SiGe (space group F-43m) doped with 7.3×10²⁰ cm⁻³ Se occupying 3.12% of the Si sublattice, ordered alloy, periodic array of neutral dopants, at the undoped r2SCAN lattice, a competing form, site symmetry 3m
functional: r2SCAN
remark: not checked against measurements
energy relative to the preferred form with site symmetry -43m: 0.45 eV
mean nearest-neighbor distance of Se: 2.656 Å
shortest nearest-neighbor distance of Se: 2.478 Å
longest nearest-neighbor distance of Se: 3.190 Å
displacement of Se from the lattice site: 1.02 Å